## amorphous HfO2 film surface with an areal OH density of 6.7/nm², reaction [C4H9S]* + InMe3 → Me* + [C4H9S]InMe2 (InMe3 = trimethylindium) at a full inhibitor layer of butanethiol (bound by BuSH + OH* → C4H9S* + H2O; 3.3 per nm²), less one molecule per cell,, A = 1.19 nm², P = 10 Pa
transition-state theory on rev-vdW-DF2//r²SCAN+rVV10 results
remark: not checked against measurements; no saddle was found; one patch of a glass that a learned potential made; the products lie above the transition state; with estimated vibrations
log10 of the net rate per site in s⁻¹, ignoring competing reactions (150 °C): -13.5
log10 of the net rate per site in s⁻¹, ignoring competing reactions (250 °C): -9.8
log10 of the net rate per site in s⁻¹, ignoring competing reactions (350 °C): -7.3